When PdCu2Ag (P4/mmm) is calculated with HSE06, the atomic volume is 14.1 Å³/atom.
We ran PET-OMat-S (machine-learned potential) on Hf2Mn3Ga (#166) and found that its atomic volume is 14.6 Å³/atom.
When In3AsSb2 (Cm) (-0.8% uniaxial strain along [010]) is calculated with HSE06, the theoretical E_gap is 0.00 eV.
When GeHfO3 (P4mm) is calculated with r2SCAN (remark: doubtful: two programs disagree under PBEsol), the atomic volume is 13.6 Å³/atom.
When Zn3Hg2STe4 (#160) is calculated with PBEsol, the formation energy from the elements is -0.28 eV/atom.
When Ga2Al3P5 (#8) (ε_[100] = -0.75%, uniaxial) is calculated with r2SCAN, the atomic volume is 20.3 Å³/atom.
When BiAs7S12 (Pm) (+0.8% biaxial strain in the (010) plane) is calculated with rVV10, the atomic volume is 23.5 Å³/atom.
We ran r2SCAN on P8Se11O (#1) and found that its theoretical minimum direct energy gap is 2.075 eV.